Crystal; Space group; Theory; Remark; Heat of formation [eV atom⁻¹]
YTiMoIr₂; I-4m2, #119; vdW-DF-cx; doubtful: it includes the strain energy of another functional's geometry; -0.5
TiRe3S4Se4; P3m1; r2SCAN+D3(BJ); -; -0.5